Computed values

Calculations on a substitutional Be impurity at the Ga site next to a missing O atom in β-Ga2O3 (C2/m) (charge 0, spin 1/2, on the Ga site with 4 O at a mean 1.84 Å and the O site with 3 Ga at a mean 1.91 Å, about Cs symmetry, nucleus: Ga with 4 O at 1.83 to 1.86 Å, 3.31 Å from the atom with the most spin, mean of 2 alike) with HSE06 (remark: this charge is never the stable one; the isotropic part lacks core polarization) yield a smallest-magnitude principal value of the ⁶⁹Ga hyperfine tensor of 74.8 MHz, a ⁶⁹Ga A-tensor eigenvalue of intermediate magnitude of 75.0 MHz and a ⁶⁹Ga principal hyperfine coupling constant (largest in magnitude) of 80.0 MHz.
Calculations on Pd on Ga's site in zinc-blende GaAs (F-43m) (charge 0, spin 3/2, about Td symmetry, nucleus: Ga with 4 As at 2.45 to 2.46 Å, 3.99 Å from the atom with the most spin, mean of 12 alike) with HSE06 (remark: the ground state is unsure; the isotropic part lacks core polarization) yield a smallest-magnitude principal value of the ⁶⁹Ga hyperfine tensor of 5.01 MHz, a ⁶⁹Ga A-tensor eigenvalue of intermediate magnitude of 5.52 MHz and a ⁶⁹Ga principal hyperfine coupling constant (largest in magnitude) of 11.3 MHz.
With HSE06, we obtain for a substitutional Mn impurity at the Ga site in wurtzite GaN (charge +1, spin 3/2, about Cs symmetry, nucleus: Ga with 4 N at 1.93 to 1.95 Å, 3.23 Å from the atom with the most spin, mean of 2 alike) (remark: the isotropic part lacks core polarization) a smallest-magnitude principal value of the ⁶⁹Ga hyperfine tensor of 18.1 MHz, a ⁶⁹Ga A-tensor eigenvalue of intermediate magnitude of 19.1 MHz and a ⁶⁹Ga principal hyperfine coupling constant (largest in magnitude) of 23.6 MHz.